Simulation summary

Compound  Symmetry  System  Theory  Remark  Result
Zr-site vacancy in a freestanding monolayer of the 1T polytype of ZrS2  -  -  rev-vdW-DF2  one charge is never the lowest in HSE06 (negative U); such values missed their lab check  (0/-1) CTL above the VBM 1.26 eV; (0/-1) CTL below the CBM -0.12 eV; (0/-1) charge transition level relative to the vacuum level -5.33 eV; (-1/-2) CTL above the VBM 0.79 eV; (-1/-2) CTL below the CBM 0.35 eV; (-1/-2) charge transition level relative to the vacuum level -5.81 eV
H2 adsorbed on Ru(0001) precovered with 1.3 dmpd per nm²  -  1.59 nm² cell, dmpd: 2,4-dimethylpentadienyl  rev-vdW-DF2  -  shortest H–Ru bond length between adsorbate and surface 1.71 Å; d_H–H of the adsorbed species 0.96 Å
gaseous CH3CHCCCH2  -  -  PBE0-D3(BJ)  -  shortest C-H distance 1.080 Å; d_max(C-H) 1.09 Å; minimum C-C distance 1.260 Å; longest C–C bond distance 1.49 Å
Co substituting for Si at the asymmetric 61.9° grain boundary (1 -5 5)/(-7 -1 1) (Σ17) in fluorite CoSi2  -  lowest arrangement found, 3.96 antisite atoms per nm²  r2SCAN + Landauer transport  this method missed its lab check on pure metals' clean boundaries; includes any change in the boundary's own structure; may depend on the cell's size; without spin, though a magnetic state lies lower; may not be converged  excess specific resistance relative to the clean boundary 0.33 fΩ m²
amorphous SiO2 with 4.1 OH per nm²  -  reaction O-H* + Ru(EtCp)2 → O-Ru(EtCp)* + EtCpH (Ru(EtCp)2 = bis(ethylcyclopentadienyl)ruthenium) at a full inhibitor layer of dichlorodimethylsilane (bound by SiMe2Cl2 + H* → SiC2H6Cl* + HCl; 2.8 per nm²), 1.45 nm² cell, gas at 10 Pa  transition-state theory on ωB97M-V//r2SCAN+rVV10  not checked against measurements; one patch of a glass that a learned potential made; the slab has a lower form; with estimated vibrations  Arrhenius activation energy of the reaction from the adsorbed state at 250 °C 2.47 eV; common logarithm of the forward reaction rate coefficient (per second, from the adsorbed state) at 250 °C -12.8; log10 kr (reverse reaction, kr in s⁻¹) at 250 °C 8.9; Arrhenius activation energy of the gaseous product's desorption step, 250 °C 0.65 eV; log10 of the desorption rate constant of the gaseous product in s⁻¹ at 250 °C 11.4; log10 of the reactive sticking probability at 250 °C -25.0
gaseous WCp⁺  -  quintet, cation of: (cyclopentadienyl)tungsten  ωB97M-V//ωB97X-D3(BJ)  the singlet is spin-contaminated, so the true gap may differ much; a ground state's spin is unsure; the ion may have a lower form  Eel(S = 0) − Eel(S = 2) 0.17 eV
aluminum  Fm-3m  cleavage fracture on a (111) plane decorated with Pd_Al substitutional defects, Γ_Pd = 3.63 nm⁻² (1 per 4 primitive 2D cells), cell charge q = 0, cleaved between atomic planes spaced by 2.30 Å  PBEsol on rescaled r2SCAN geometries  the same calculation in r2SCAN missed its lab check  change in relaxed cleavage energy per palladium atom (energy of segregation from the crystal to the cleaved surface, negative means embrittlement) 0.00 eV; relaxed (W_sep − W_sep,pure)/W_sep,pure 0.0 %
*TiNI3 → *TiNI2 + *I on the N/Ti-terminated TiN(100) facet  -  -  rev-vdW-DF2  this method puts whole depositions too far uphill  reaction energy for separately adsorbed reactants and products 0.10 eV
F-doped silicon oxide (SiOF) with 7 at.% F (amorphous Si36F8O68 model)  -  reaction Si-F + HBr → Si-Br + HF of one molecule with one Si-F bond, one 1.58 Å bond chosen for a low-energy final state, first coordination shell 1 F + 3 O around the attacked Si and 1 Si around the leaving F  PBE0-D3(BJ) on r2SCAN+rVV10 geometries  not checked against measurements; the glass is a bond-switching model  pre-reactive complex energy relative to the separated reactants (free molecule and empty glass) -0.44 eV
BCl3 on F-terminated wurtzite ZnO(10-10), 11.9 F per nm²  -  coverage 0.75 per nm², reacted: split into BCl2 (on O) and Cl (on Zn), 1 B-Cl bond opened  HSE06-D3//r2SCAN+rVV10  not checked against measurements; the surface is metastable, as it has a lower form; other products may be lower  E_ads for reactive adsorption from the gas phase (negative if exothermic) -1.82 eV
germanium  -  complex of a substitutional tin dopant and a substitutional boron dopant, at the measured lattice, charge -1, atom: Ge with 3 Ge at 2.44 to 2.45 Å and 1 Sn at 2.61 Å, 2.6 Å from the defect  r2SCAN  -  ground-state Bader charge of Ge -0.11 e; change in Ge Bader charge relative to the perfect crystal -0.11 e
underdense amorphous InGaZnO4 of density 5.24 g/cm³  -  O atom (bonded to 1 In and 2 Ga at 1.81 to 2.23 Å), undefected host, quenched structure no. 3  HSE06 on r2SCAN geometries  such values missed their lab check; a learned potential made the glass  ¹⁷O C_Q 5.45 MHz